DFT results

[r2SCAN] Au at the Σ13 symmetric tilt grain boundary of bcc Mo with boundary plane (431) and tilt axis [1̄11], substituting for Mo 2.9 Å from the boundary plane, one solute atom per 1.01 nm² (remark: this method missed its lab check): solute binding energy relative to a substitutional site in bulk Mo, negative if bound = -0.20 eV